r2SCAN gives rock-salt titanium nitride a density of states within about 0.4 eV of the Fermi level of 0.390 states/eV per atom.